Crystal & Space group & Functional & Magnetic moment at the Np site [μB] \\
\hline
trigonal SnNpInCl$_{6}$ & #163 & r²SCAN+rVV10 & 3.69 \\